1. complex of one oxygen vacancy and 2 hydrogen atoms near the a-HfO₂/a-SiO₂ interface, 0.3 Å into the amorphous HfO2 from interface 1: DFT (r2SCAN) (remark: one site in one model; a metastable level in HSE06; the same calculation in HSE06 missed its lab check) thermodynamic charge-state transition energy (-1/-2) measured from the valence band top of amorphous HfO₂ 3.31 eV
2. O vacancy near the amorphous HfO₂/amorphous Al₂O₃ interface, 1.7 Å into the amorphous HfO2 from interface 2, at a site bonded to 1 Al + 2 Hf: HISS (remark: one site in one model; includes a wider rearrangement of the stack; the carrier is trapped on other atoms nearby; not converged with the cell's size; a lower structure may be missing; the same calculation in HSE06 missed its lab check) thermodynamic charge-state transition energy (+2/+1) measured from the valence band top of amorphous HfO₂ 4.75 eV